Crystal; Space group; Case; Theory; Remark; Result
gaseous BiBr; -; name: bismuth monobromide; ωB97X-D3(BJ); -; "zero-point energy EZP 0.015 eV; harmonic vibrational frequency 244 cm-1"
proton dissociation step [Fe(C6H5O2)(H2O)4]^2+ <=> [Fe(C6H4O2)(H2O)4]^+ + H^+ in water; -; ligand, in any protonation state: catecholate; ωB97M-V/SMD//B3LYP-D4 with 12 explicit outer waters; "this method missed its lab check; the method's mean absolute error on like measurements is 1.6 log units; a ligand is largely a radical, so the oxidation state is only formal"; "pKa value at 25 °C -3.6; standard reaction Gibbs energy at 25 °C -20.7 kJ/mol"
T-phase (P4mm) BaTiO3 (001) layer between two grounded Au (001) contacts; -; 17 cation planes thick, ending in BaO, fcc Au strained to fit the film, abrupt single-domain model; PBEsol with a finer k-mesh on r2SCAN+rVV10 geometries; "the same calculation in r2SCAN+rVV10 missed its lab check; includes any change in the interface's bonding"; ferroelectric modulation of the electron barrier height (polarisation away from minus towards the electrode) 0.40 eV
Cl* on Si(100)-(2×1) (1 NH2 + 1 H per dimer, all NH2 on the same side of the row); -; surface concentration 0.85E14 cm-2; HSE06-D3//r2SCAN+rVV10; "not checked against measurements; a self-trapped state could be lower; the gap nearly closes, so it's sensitive to the cell and method; a bond of the surface opens"; "E_ads (negative for stable adsorption) -2.20 eV; adsorption energy relative to ½ Cl2 -0.88 eV"
wurtzite AlN with B on 8.33% of the cation sites and La on 8.33% of the cation sites; -; stress-free, one quasi-random Al40B4La4N48 cell, single domain; hybrid DFT (HSE06); not checked against measurements; "piezoelectric stress constant e33 1.69 C/m²; piezoelectric stress constant e31 -0.50 C/m²; piezoelectric stress constant e15 -0.44 C/m²; effective piezoelectric stress coefficient e31,f of a clamped film -1.12 C/m²"
gas-phase reaction Ir(C5Me5)(CO)2 + NH3 → Ir(NH2)(CO)2 + C5Me5H; -; -; r2SCAN-D4//PBE0-D3(BJ); "not checked against measurements; the saddle lies below the separated products; the barrier from the reactants' complex may be much higher"; enthalpy of activation at 298 K (one step, relative to separated reactants) 113.5 kJ/mol
gas-phase ion-pair formation e⁻ + GeH2(vinyl) → GeH(vinyl)⁺ (rearranged) + H⁻ + e⁻; -; -; PBE0-D3(BJ)//ωB97X-D3(BJ); not checked against measurements; thermochemical threshold at 0 K 8.92 eV
gas-phase dissociative electron attachment e⁻ + GeH(OMe)3 → GeH(OMe)2⁻ + OCH3; -; -; PBE0-D3(BJ)//ωB97X-D3(BJ); not checked against measurements; thermochemical threshold at 0 K 1.62 eV
clean Ru(0001); -; "reaction HfCp(NMe2)3 → C11H22HfN3* + H* (by C-H scission; HfCp(NMe2)3 = (cyclopentadienyl)tris(dimethylamido)hafnium) at a full inhibitor layer of thiophene (bound by thiophene → C4H4S*; 2.5 per nm²), less one molecule per cell,, supercell area 1.57 nm², p_gas = 10 Pa"; transition-state theory on optB88-vdW//r2SCAN+rVV10; "not checked against measurements; with estimated vibrations"; "Arrhenius activation energy of the reaction from the adsorbed state at 250 °C 0.48 eV; log10(k/s⁻¹) from the adsorbed state at 250 °C 8.5; common logarithm of the rate coefficient for the reverse process (per second) at 250 °C 10.3; base-10 logarithm of the reactive sticking coefficient, 250 °C -2.5"
Li interstitial in a-Si2N2O; -; defect charge 0, ensemble average over cells; r2SCAN+rVV10 on r2SCAN geometries; "not checked against measurements; a learned potential made the glass; charge or spin leaves the guest in some cells; an electronic state is unsure; the guest binds to a flaw of the glass in some cells"; barrier for 10 Å migration out of its deepest site 1.43 eV
H2 on clean Ta-terminated θ-TaN(0001); -; coverage 1.12 per nm², reacted: split into 2 × H (on Ta), 1 H-H bond opened; r2SCAN+rVV10; the surface is metastable, as it has a lower form; shortest bond from adsorbate H to surface Ta 1.99 Å
amorphous In-Ga-Zn-O (In:Ga:Zn = 1:3:2); -; "H atom (of a hydroxyl; nearest O at 1.000 and 1.54 Å; its O has Zn at 2.00 Å (which has 4 O), Zn at 2.06 Å (4 O), In at 2.26 Å (5 O)) at interstitial H (charge +1; as a hydroxyl; nearest metals Zn at 2.5 Å, In at 2.5 Å, Ga at 2.5 Å, Zn at 2.6 Å and In at 2.7 Å)"; LAK on r2SCAN geometries; "such values missed their lab check, which had only other elements; a learned potential made the glass"; "²H NMR quadrupolar coupling parameter C_Q 0.182 MHz; quadrupole asymmetry parameter η 0.07"
WF6 on TiN(111) covered by a full layer of O at the positions the next N atoms would take; -; adsorbed without dissociation, 1.08/nm²; r2SCAN+rVV10; an idealized termination; "E_def(surface) 0.00 eV; adsorbate preparation energy 0.00 eV; adsorbate-surface interaction energy E_int at the adsorbed geometry -0.34 eV; E_ads,nl (nonlocal dispersion part of the adsorption energy) -0.26 eV"
amorphous SiO2 with 4.1 OH per nm²; -; "tetrakis(dimethylamido)hafnium adsorbed on a full inhibitor layer of 1,3-diisopropylimidazol-2-ylidene (bound by IiPr + H* → C9H17N2*; 0.7 per nm²), 1.45 nm² cell, gas at 10 Pa"; transition-state theory on HSE06-D3(BJ)//r2SCAN+rVV10; "not checked against measurements; one patch of a glass that a learned potential made; the slab has a lower form; with estimated vibrations"; log10 of the equilibrium site occupancy (fraction of sites) by the intact molecule at 250 °C, neglecting reactions -5.8
a-Si3N4 with 4.3 NH2/nm² and 4.3 NH/nm²; -; reaction SiMe2Cl2 → SiC2H6Cl* + Cl* (SiMe2Cl2 = dichlorodimethylsilane), 1.16 nm² surface unit cell; r2SCAN+rVV10; "its edge-sharing tetrahedra may be unusually reactive; one patch of a glass that a learned potential made; the slab has a lower form"; length of the Si-N bond created by the reaction, measured in the product 1.81 Å
3C-SiC; F-43m; Co on Si's site, with the pure elements as reservoirs; rev-vdW-DF2 with HSE06 band edges; not checked against measurements; "formation energy ΔEf with the Fermi level at the center of the bandgap 3.50 eV; defect charge state q (EF at midgap) 1 e"
hydroxylated monoclinic-phase ZrO2 (001), bridging OH site density 7.5 per nm²; -; "reaction O-H* + O-Hf(C5H5)(NMe2)2* → (O)2Hf(C5H5)(NMe2)* + HNMe2 (later ligand exchange; following O-H* + HfCp(NMe2)3 → O-Hf(C5H5)(NMe2)2* + HNMe2; the grafted Hf is bonded to two O and one OH of the surface), surface cell area 1.07 nm²"; HSE06-D3(BJ)//r2SCAN+rVV10; r2SCAN+rVV10 missed its lab check on barriers; "forward activation energy 0.46 eV; Ea,rev (from adsorbed products) 0.48 eV; max(Ej − Ei) over all states i and later states j of the reaction path, including the desorbed state 0.87 eV"
reaction Rh(acac)3* → Rh(acac)2* + acac* on Rh(111) precovered with 3.8 NH per nm²; -; 1.57 nm² cell, acac: acetylacetonate; harmonic transition-state theory on r2SCAN+rVV10//rev-vdW-DF2; "the same calculation in rev-vdW-DF2 missed its lab check on clean surfaces' barriers; the energy of spin polarization is rev-vdW-DF2's; any barrier to entering the layer is left out; only an estimate, as no saddle converged; the slab's lower magnetic state isn't used; may be too fast, as any rise to the separated fragments isn't counted"; base-10 logarithm of the reaction probability per incident gas molecule at 300 °C, if not blocked by the layer -2.3
gallium nitride GaN; P6_3mc, No. 186; O substituting for N at an a-type threading edge dislocation (TED), Burgers vector 1/3⟨11-20⟩, line along [0001], glide plane (1-100), core structure: 5/7 ring, one defect per 10.4 Å of line; DFT (r2SCAN); -; "distance between O and its closest neighboring atom at the core, charge 0 1.85 Å; Löwdin charge on O at the dislocation core in charge state 0 -0.70 e; Hirshfeld μ(O), core site, charge state 0 0.01 μB; distance r from the core center, most stable site, charge state 0 1.4 Å; excess Voronoi volume of its most stable site in the clean dislocation core, for charge state 0 -3.5 %"
Ge–O bond cleavage in GeF3-OGe(OH)3 (a cluster model of GeO2) by F⁻ in aqueous solution; -; 3 additional explicit H₂O, etchant at 1 mol L⁻¹, associative reaction path; r2SCAN-D4/SMD//B3LYP-D4; this method missed its lab check; "activation free energy at 25 °C (largest rise from the reactants or any earlier minimum) 36.8 kJ/mol; log10 k (Eyring, per bond, k in s⁻¹, 25 °C, 1 M etchant) 6.3"
single Rh atom on freestanding pristine hexagonal bilayer SiO2; -; TS for passing through the sheet; r2SCAN+rVV10; -; "atom–sheet distance, measured from the sheet's mid-plane 1.48 Å; q_Bader(Rh) 0.05 e; μ_Rh (Hirshfeld) 0.95 μB; total magnetic moment 1 μB; shortest Rh–O interatomic distance 2.48 Å; shortest Rh–Si interatomic distance 2.98 Å"
previously adsorbate-free (110) face of GaAs loaded with 6.7 HF per square nanometer; -; surface unit cell of 1.35 nm²; HSE06//r2SCAN+rVV10; r2SCAN+rVV10 missed its lab check on level shifts; "valence band edge of the top half of the slab, referenced to the vacuum level -6.96 eV; E_CBM − E_vac for the slab's top half -4.97 eV"
the gas-phase reaction InH2(SiH3) → InH2 + SiH3; -; -; CCSD(T)//PBE0-D3(BJ); not checked against measurements; enthalpy of bond dissociation at 298 K 261.0 kJ/mol
Hf0.5Zr0.5O2 (polar orthorhombic Pca2₁) doped with Ga on 6.25% of the cation sublattice and charge-balanced by vacancies on 1.56% of O sites; -; (001) film, -2% biaxial strain, Hf15Zr15Ga2O63 SQS cell, single domain, axis 1 = long axis, axis 3 ∥ P (fluorite reference); DFT (PBEsol); not checked against measurements; "elastic stiffness C11 396 GPa; elastic stiffness C22 393 GPa; elastic stiffness C33 412 GPa; elastic stiffness C23 151 GPa; elastic stiffness C13 125 GPa; elastic stiffness C12 188 GPa"
N substituting for S in an isolated 2H-MoS2 monolayer biaxially stretched by 4%; -; -; r2SCAN+rVV10; such values missed their lab check; "ε(+1/0) − Ev -0.16 eV; Ec − ε(+1/0) 1.04 eV; ε(+1/0) vs. vacuum -6.06 eV; ε(0/-1) − Ev 0.67 eV; Ec − ε(0/-1) 0.21 eV; ε(0/-1) vs. vacuum -5.23 eV"
Pca2₁ Hf0.5Zr0.5O2 with 6.25% Si on the cation sites; -; film constrained in plane to the (111) net of the polar phase, biaxially strained by 0%, own lowest-energy orientation, alloy modeled by one Hf15Zr15Si2O64 SQS; DFT (PBEsol); not checked against measurements; theoretical electronic band gap (counting any defect levels) 3.9 eV
phosphosilicate glass (PSG) with P:Si = 1:8 (Si32P4O74 model); -; reaction Si-O + HF → Si-F + H-O of one molecule with one Si-O bond, single 1.63 Å bond picked for low TS energy, attacked Si 4-fold coordinated by O, leaving O 2-fold coordinated by Si, bond angle at that O 127°; PBE0-D3(BJ) on r2SCAN+rVV10 geometries; "the same calculation in r2SCAN+rVV10 missed its lab check on reaction energies; the glass is a bond-switching model"; E(product) − E(empty glass) − E(free molecule) -0.38 eV
clean Si(001)-2×1, with its top layer of Ge; -; reaction PH3(g) → PH2* + H* (dissociative adsorption) at the two atoms of one dimer (bare Ge and bare Ge), 2.36 nm² cell; transition-state theory on rev-vdW-DF2//r2SCAN+rVV10; r2SCAN+rVV10 missed its lab check on barriers; "log10 of the reaction rate per free site in s⁻¹ from the gas at 1 Torr and 400 °C 1.9; log10 of the reaction rate per free site in s⁻¹ from the gas at 1 Torr and 600 °C 2.0; log10 of the reaction rate per free site in s⁻¹ from the gas at 1 Torr and 800 °C 2.2; log10 of the reaction rate per free site in s⁻¹ from the gas at 1 Torr and 1000 °C 2.3; lg(k/s⁻¹), adsorbed state → TS, at 400 °C 6.2; lg(k/s⁻¹), adsorbed state → TS, at 600 °C 7.6"
self-diffusion within the plane of the (11-21)[1-100] symmetric tilt grain boundary of Ti (hcp); -; -; DFT (r2SCAN); this method missed its lab check; "Ea along [1-100], with any defect formation energy included 1.90 eV; Ea along [11-2-6], with any defect formation energy included 1.90 eV"
gas-phase formation of SiF3NHNH2 and HF from SiF4 and N2H4 by protonolysis; -; -; PW6B95-D3(BJ)//ωB97X-D3(BJ); -; enthalpy of reaction at 298 K 68.4 kJ/mol
nitrogen-on-oxygen substitutional defect in InGaZnO4 (amorphous, low density, 5.24 g/cm³); -; site: O, original bond lengths: O–Ga 1.86 and 1.90 Å, O–Zn 2.03 and 2.27 Å; HSE06 (relaxed in HSE06); "a learned potential made the glass; not checked against measurements, and a related check on crystals missed; one site in one model; includes a lasting rearrangement of the glass"; correlation energy U 0.19 eV
Sb-doped ZnO (P63mc, 6.25% of Zn sites substituted, 2.6×10²¹ cm⁻³); -; periodic array of neutral dopants, at the undoped r2SCAN lattice, site symmetry 1, no spin-orbit coupling; DFT (r2SCAN); "not checked against measurements; another form is close in energy, and other methods may prefer it"; "dopant-induced VB edge shift (host-core reference) -0.006 eV; Bloch spectral weight of the VB edge 71 %; Sb character at the top of the valence band 0.5 %; shift of the conduction band minimum on doping, referenced to the host atomic cores 0.685 eV; band-unfolding weight of the CBM state 65 %; Sb-projected weight of the conduction-band edge 13 %"